Computed values

| Formula | Symmetry | Case | Method | Remark | Result |
|---|---|---|---|---|---|
| gaseous MoO2Cl2(SMe2) | - | name: dichloro(dimethyl sulfide)dioxomolybdenum | binary-encounter-Bethe (BEB) theory on G0W0 levels//ωB97X-D3(BJ) | not checked against measurements | peak total electron-impact ionization cross section 24.1 Å²; electron energy at the peak of the ionization cross section 75 eV |
| Na adatom on bare MgO(100) | - | - | PBEsol | the same calculation in r2SCAN+rVV10 missed its lab check on barriers | hopping diffusion barrier in the easiest direction 0.139 eV |
| P on Si's site with added H near the interface of nitrided SiO2 on the polar faces of 4H-SiC | - | 5.8 Å into the 4H-SiC from interface 1, the Si face, (0001), of 4H-SiC against nitrided SiO2 | r2SCAN | one site in one model; shallow levels aren't counted; the passivant doesn't stay bonded at the defect | stable charge with the Fermi level at the VBM of 4H-SiC 2 e; stable charge with the Fermi level at the CBM of 4H-SiC 0.00 e |
| rhombohedral LAO | R-3c, rhombohedral | H interstitial next to a Hf-for-Al substitution, charge 0, atom: Hf with 1 H at 1.88 Å and 6 O at 2.02 to 2.10 Å, part of the defect | PBEsol ΔSCF on r2SCAN geometries | such values missed their lab check, which had only other elements; the frozen core may make Hf's shifts 10 to 20% too large | core-level Hf 4f binding-energy shift (relative to Hf on Al's site at charge +1) -0.41 eV |
| α-cristobalite SiO2(101) surface with a coverage of 4.9 F/nm² | - | etch step (*O)SiF3 + HF(g) + NH3(g) → *OH + NH3(g) + SiF4(g) (HF breaking the last Si-O back bond, with NH3 as the proton's relay; once the site has reacted with 2 HF), 1.63 nm² cell | RPBE//r2SCAN+rVV10 | r2SCAN+rVV10 missed its lab check on barriers; a barrierless path may exist; a higher saddle may lie on the way; the saddle covers only a later part of the step; the saddle covers only part of the step | reverse barrier (from the adsorbed products) 0.37 eV |
| the reaction CH3CH(CH3)OH* → CH3C(CH3)OH* + H* on Mo(110) precovered with 2.3 (EtCp) per nm² | - | 1.75 nm² cell | RPBE//rev-vdW-DF2 | the clean surface's cell may differ in width | energy of the transition state less that on the clean surface, both relative to the gas 1.10 eV |
| rutile TiO2 | P42/mnm | Cr on Ti's site, net spin 1 μB at charge +1 and 2 μB at charge 0 | DD-r2SCAN | depends on the cell's size | transition level above valence band (+1/0) 0.79 eV; transition level below conduction band (+1/0) 2.68 eV |
| non-crystalline In-Ga oxide of metal composition In:Ga = 1:2 | - | Ga atom (neighbours O at 1.84, 1.99, 2.12 and 2.15 Å; H at 1.58 Å; nearest metal Ga at 2.94 Å; 1.58 Å from the defect) at an O vacancy holding one H (charge +1; as H on metal; the missing O was bonded to 3 Ga; nearest metals Ga at 1.9 Å, Ga at 2.3 Å, Ga at 2.7 Å, Ga at 2.9 Å and Ga at 2.9 Å) | r2SCAN | such values missed their lab check; a learned potential made the glass | quadrupole coupling C_Q of ⁷¹Ga -39.0 MHz; field-gradient asymmetry η 0.18 |
| short-circuited Mo(110)/wurtzite Al0.67Sc0.33N(0001)/Mo(110) capacitor | - | 8 cation planes thick, ordered alloy with zigzag chains of the rarer cation, bcc Mo strained to fit the film, abrupt single-domain model, with Al in place of all the outermost cations at its top interface, polarized toward the top interface, at the interface that the polarization points toward | r2SCAN+rVV10 | not checked against measurements | areal density of contacts from the film's N to the electrode's Mo 1.2 per nm²; shortest length of contacts from the film's N to the electrode's Mo 2.62 Å; mean length of contacts from the film's N to the electrode's Mo 2.62 Å; areal density of contacts from the film's Al to the electrode's Mo 24.1 per nm²; shortest length of contacts from the film's Al to the electrode's Mo 2.69 Å; mean length of contacts from the film's Al to the electrode's Mo 2.93 Å |
| zinc blende SiGe | F-43m, cubic | Mn-for-Si substitution, an ordered alloy, charge 0, spin 3/2, about C3v symmetry, nucleus: Mn with 4 Ge at 2.45 to 2.51 Å, part of the defect and with the most spin | DD-PBE0 on HSE06 geometries | transition-metal guests' couplings missed their lab check; may be spin-contaminated; sensitive to the k-mesh; the orbital term is left out, and may be large | isotropic ⁵⁵Mn hyperfine coupling a -42.1 MHz; axial ⁵⁵Mn hyperfine coupling b (A∥ = a + 2b) 12.8 MHz |
| ZrN | Fm-3m | cleavage on the (111) plane, cut between atomic planes 1.32 Å apart, with N outermost on one side and Zr on the other | r2SCAN | - | density of broken bonds 32.9 per nm²; longitudinal elastic stiffness along the plane's normal 431 GPa |
| amorphous Ga-Zn oxide (Ga:Zn = 1:5) | - | Zn atom (with a share of the trapped electrons; neighbours O at 1.89 and 2.11 Å; nearest metal Zn at 2.40 Å; 4.18 Å from the defect) at interstitial H (charge -1; as a hydroxyl; nearest metals Zn at 2.3 Å, Zn at 2.3 Å, Ga at 2.4 Å, Zn at 2.4 Å and Zn at 2.6 Å) | r2SCAN ΔSCF | not checked against measurements; a learned potential made the glass; it may ionize in a larger cell; metals trap two of the electrons, and in HSE06 such forms are almost never as stable as charge +1; without the cell's charged background, about 0.2 eV higher per unit of positive charge | core-level Zn 2p binding-energy shift (relative to its element's mean in the defect-free film) -0.32 eV |
| hydroxylated monoclinic ZrO2(001), with 7.5 bridging OH per nm² | - | band of the bend of OH bonded to two Zr (the highest in wavenumber of 4 such; 4 modes per cell), 1.1 nm² cell | HSE06-D3(BJ) | such values missed their lab check in r2SCAN+rVV10 | harmonic wavenumber (intensity-weighted mean) 1025 cm-1 |
| Sn (tin) | I41/amd, tetragonal | white-tin-type structure, in shear on (010) along [001], other stresses relaxed | r2SCAN | this method missed its lab check; so low a stress is rough, and there may be a later peak; the functionals may not fail in the same way | ideal shear strength (first peak of the true stress) 1.49 GPa; ratio of the ideal strength to the shear modulus 0.055 |
| beta-Ga2O3 | C2/m | Ge on Ga's site next to Zn on Ga's site, in its lowest form at each charge | HSE06 | the supercell may bias an open shell's anisotropy; not checked against measurements | transition level above the valence band top at a hydrostatic volume change of -1.5% (+1/0) 0.697 eV; transition level above the valence band top at a hydrostatic volume change of +1.5% (+1/0) 0.752 eV; transition level above the valence band top at -2% biaxial strain in the (001) plane (+1/0) 0.615 eV; transition level above the valence band top at +2% biaxial strain in the (001) plane (+1/0) 0.768 eV; transition level above the valence band top at -1% strain under uniaxial stress along [100] (+1/0) 0.686 eV; transition level above the valence band top at +1% strain under uniaxial stress along [100] (+1/0) 0.763 eV |
| gas-phase dissociation MnCp(CO)2(NH3)⁺ → MnCp(CO)2⁺ + NH3 | - | - | ωB97M-V//ωB97X-D3(BJ) | not checked against measurements; the double hybrid and the other functionals disagree; a ground state's spin is unsure | dissociation energy at 0 K 1.47 eV |